{"compound": "zircon-type hafnium silicate", "system": "Si–vacancy complex (SiHf–VO), charge +2, atom: Si with 6 O at 1.82 to 1.89 Å and 1 Si at 2.66 Å, part of the defect", "method": "DFT (r2SCAN)", "net Bader charge on Si in the ground state [e]": 3.23, "change in Si Bader charge relative to the perfect crystal [e]": 0.04}
{"compound": "ordered Hf₀.₅Zr₀.₅O₂", "space_group": "Pc, no. 7", "system": "La–Ta complex (LaZr–TaHf), polar orthorhombic phase, Hf and Zr in alternate (001) planes, charge 0, atom: O with 1 Ta at 1.93 Å, 1 Hf at 2.24 Å and 1 Zr at 2.28 Å, 1.9 Å from the defect", "method": "DFT (r2SCAN)", "net Bader charge on O in the ground state [e]": -1.26, "change in O Bader charge relative to the perfect crystal [e]": 0.06}
{"compound": "monoclinic HfO2", "space_group": "P21/c", "system": "Ba on Hf's site next to Sn on Hf's site, in its lowest form at each charge", "method": "hybrid DFT (HSE06)", "remark": "not checked against measurements", "formation energy relative to the unstrained crystal at -1.5% hydrostatic volume strain, charge -2, Fermi energy at the valence band edge [meV]": 416, "formation energy relative to the unstrained crystal at +1.5% hydrostatic volume strain, charge -2, Fermi energy at the valence band edge [meV]": -422, "strain-induced shift in formation energy under +2% in-plane biaxial strain on (001), q = -2, E_F = E_VBM [meV]": -766, "ΔE_f (q = -2, E_F = E_VBM) at -1% strain under uniaxial stress along [100] [meV]": 199, "ΔE_f (q = -2, E_F = E_VBM) at +1% strain under uniaxial stress along [100] [meV]": -212}
{"compound": "sphalerite-type cadmium telluride", "system": "Te-site S (STe)", "method": "r2SCAN+rVV10 with HSE06 band edges", "only thermodynamically stable charge state [e]": 0.00}
{"compound": "polar orthorhombic (Pca21) HfO2 with Y on 6.25% of the cation sites and compensating vacancies on 1.56% of the O sites", "system": "clamped to the polar phase's (001) plane at -3% biaxial strain, in its own lowest orientation, one quasi-random Hf30Y2O63 cell", "method": "DFT-PBEsol", "remark": "not checked against measurements", "energy referenced to the polar Pca21 film [meV per formula unit]": -60.3}
{"compound": "N on Ge's site near the interface of pseudomorphic Si0.5Ge0.5 on Si(001)", "system": "3.1 Å from interface 1 on the Si₀.₅Ge₀.₅ side", "method": "hybrid DFT (HSE06)", "remark": "one site in one model; shallow levels aren't counted", "equilibrium charge state with E_F = E_VBM of Si₀.₅Ge₀.₅ [e]": 1, "q (E_F at Si₀.₅Ge₀.₅ CBM) [e]": -1}
{"compound": "monoclinic gallium oxide", "system": "Ga-site Hg (HgGa), charge -1, on the Ga site with 6 O at 1.94 to 2.07 Å, atom: Ga with 6 O at 1.90 to 2.06 Å, 3.1 Å from the defect", "method": "r2SCAN ΔSCF", "remark": "such values missed their lab check, which had only other elements", "Ga 2p BE shift referenced to the same crystallographic site in the pristine host [eV]": -0.52, "ΔE_B(Ga 2p) relative to the perfect-crystal Ga site average [eV]": -0.56, "Ga 2p initial-state CLS vs. the equivalent site in defect-free bulk [eV]": -0.50, "screening contribution to the Ga 2p binding-energy shift with respect to the corresponding site in the pristine crystal [eV]": -0.02}
{"compound": "Si_1 on clean InP(110)", "method": "HSE06+D3(BJ)//r2SCAN+rVV10", "remark": "not checked against measurements; the adatom is metastable, as it's lower once it enters or rearranges the surface", "ΔE_ads from the free atom (negative = exothermic) [eV]": -2.902}
{"compound": "WSe2", "system": "recoiling Se atom, 2H polytype, bonded to 3 W, 168-atom cell at 0 K, at r2SCAN+rVV10's lattice, kicked about 3° off [11-20], 47° from pointing at a bonded neighbour, on a line that passes 0.2 Å from the Se atom 3.3 Å ahead, one trajectory after a recoil of 29.7 eV", "method": "r2SCAN molecular dynamics", "recoil atom displacement after 695.14 fs [Å]": 3.33, "recoil atom displacement after 1037.85 fs [Å]": 3.08}
{"compound": "Sn at the Σ9 (114)[1-10] symmetric tilt grain boundary in fcc Ir", "system": "one solute atom per 1.25 nm²", "method": "RPBE", "remark": "only its sign in r2SCAN was checked against measurements; the parted cell's thin grains changed as it relaxed", "Rice-Wang embrittlement energy per solute atom, signed negative for embrittlers and positive for cohesion enhancers, solute not redistributed after cleavage [eV]": -1.29}
{"compound": "structurally rearranged OH-functionalized amorphous Al₂O₃ that has adsorbed 1.8 HF molecules per square nanometer", "system": "in-plane supercell area: 1.11 nm2", "method": "r2SCAN+rVV10", "remark": "a rebuilt layer, which a real surface needn't reach; one patch of a glass that a learned potential made", "highest occupied energy level in the top half of the slab with respect to vacuum [eV]": -6.74, "LUMO level of the upper half of the slab relative to vacuum [eV]": -2.00}
{"compound": "initially bare diamond(100), with symmetric dimers (2×1), after adsorbing 4.0 HCl per nm²", "system": "1.01 nm² cell", "method": "RPBE//r2SCAN+rVV10", "remark": "r2SCAN+rVV10 missed its lab check on level shifts; r2SCAN+rVV10's magnetism here may be an artefact", "ΔE_vac vs. the unmodified surface (referenced to the potential deep in the slab) [eV]": -0.34}